Calculated properties

With r2SCAN+rVV10, we obtain for CaMgSnTe3 [P3m1] a shear modulus of elasticity of 26 GPa and a Young's modulus of 66 GPa.

With DFT-r2SCAN, we obtain for Ba4Ta2S9 [C2/c] a shear modulus of elasticity of 19 GPa and a Young's modulus of 49 GPa.

With r2SCAN+rVV10, we obtain for ZnSeO3 (zinc selenite) [Pnma] a shear modulus of elasticity of 50 GPa and a Young's modulus of 130 GPa.

With DFT-r2SCAN, we obtain for BiSr2 [I-42d] a shear modulus of elasticity of 15 GPa and a Young's modulus of 36 GPa.

With DFT-r2SCAN, we obtain for AsCo3Mn2 [P-3m1] a shear modulus of elasticity of 100 GPa and a Young's modulus of 258 GPa.

With r2SCAN+rVV10, we obtain for HfP2Sc [P4/nmm] a shear modulus of elasticity of 85 GPa and a Young's modulus of 210 GPa.

Calculations on Ba2HgTe2 [P4/nmm] with r2SCAN+rVV10 yield a shear modulus of elasticity of 12 GPa and a Young's modulus of 32 GPa.

Calculations on ZnBe3Se4 [I-42m] with r2SCAN+rVV10 yield a shear modulus of elasticity of 48 GPa and a Young's modulus of 120 GPa.